{"formula": "tetragonal ordered AlSb0.5As0.5", "sg": "P-4m2, no. 115", "case": "silver substitutional on aluminum, chemically ordered alloy", "xc": "r2SCAN+rVV10", "net atomic charge of Ag from Bader analysis, defect charge state -1 [e]": -0.01, "net atomic charge of Ag from Bader analysis, defect charge state -2 [e]": -0.02}